## rhombohedral GaBP2 (R3m)
r²SCAN results
mean atomic volume: 15.8 Å3/atom